- free-standing (010) slab of monoclinic (P21/c) Hf₀.₅Zr₀.₅O₂ with 6 cation layers, hafnium and zirconium occupying alternate planes, 2 HCl added to each face of the 27 Å² cell: PBEsol on r2SCAN+rVV10 geometries (remark: not checked against measurements) γ_surf (mean of both faces, relative to the crystal and free HCl at 0 K) -0.18 J m⁻², total energy referenced to the bulk monoclinic (P21/c) crystal and isolated HCl molecules at T = 0 K -48.9 meV per cation, energy of adsorption on the initially bare film, per HCl (negative when energetically favoured) -1.304 eV
- free-standing HfO₂ slab (parent phase: antipolar orthorhombic Pbca, orientation: (010), cation layers: 6), lattice allowed to relax in the film plane, areas evaluated as cut, nothing adsorbed, axes of the 10.0 × 5.2 × 5.0 Å cell: one-shot HSE06 on r2SCAN+rVV10 orbitals and geometries (remark: not checked against measurements) γ_surf (mean of both faces) 1.71 J m⁻², excess energy over the monoclinic bulk crystal (space group P21/c) 504.3 meV per cation, E_rel of the parent crystal (reference: bulk monoclinic P21/c) 56.9 meV per cation